DFT results

formula; system; functional; remark; result
aqueous half-reaction [Cu(C2H3O2)(H2O)5]⁺ + e⁻ ⇌ [Cu(C2H3O2)(H2O)] + 4 H2O; ligand, in any protonation state: acetate; PBE0-D3(BJ)/SMD//B3LYP-D4 with no outer waters and a literature proton hydration energy; "the same calculation in ωB97M-V/SMD missed its lab check; the method's mean absolute error on like measurements is 0.38 V"; standard reduction potential vs SHE 0.39 V
3C-SiC crystal (F-43m) with 3.0×10²¹ boron atoms per cubic centimeter incorporated on 6.25% of its carbon sites; periodic array of neutral dopants, at the undoped r2SCAN lattice, no spin-orbit coupling; r2SCAN; the same calculation in HSE06 missed its lab check; "calculated change in the band gap (undoped host with as many holes in jellium) 0.077 eV; optical effective mass (undoped host with as many holes in jellium) 0.740 m_e; unscreened plasma energy (undoped host with as many holes in jellium) 2.37 eV"